compound; space group; system; method; result
LaCu2BiO2Se2; P4mm, No. 99; -; r²SCAN+D3(BJ); volume 17.4 Å³/atom
Sr2CaIn2As4; C2/m, No. 12; -; r2SCAN; energy of formation -1.01 eV/atom
LaRh2Si2N; I4/mmm, No. 139; +4.5% biaxial strain in (100), no Poisson relaxation; r²SCAN+SOC; "density of states within about 0.2 eV of the Fermi level 0.375 states/eV per atom; energy relative to the unstrained cell 75.00 meV/atom; mean in-plane stress, positive in tension 15.13 GPa"
CdLaYAl; F-43m, No. 216; -; r²SCAN-L; volume 26.9 Å³/atom